Formula  Symmetry  Method  Calculated band gap [eV]
BaCdAs2O7  P-1  HSE06@PBE  4.38